First-principles data

formula & space group & functional & result \\
\hline
Al$_2$Au$_4$Ti$_3$ & P$\bar{3}$m1, #164 & DFT-r2SCAN & Re ε$_r$ at 633 nm wavelength 1.3; imaginary part of the dielectric function at 633 nm 21 \\
Ge$_3$Ir$_4$TaY$_2$ & P$\bar{4}$m2, #115 & DFT-r2SCAN & ⟨q$_{Bader}$⟩(Y) 1.81 e; ⟨q$_{Bader}$⟩(Ta) 1.35 e; ⟨q$_{Bader}$⟩(Ir) -1.35 e; ⟨q$_{Bader}$⟩(Ge) 0.14 e \\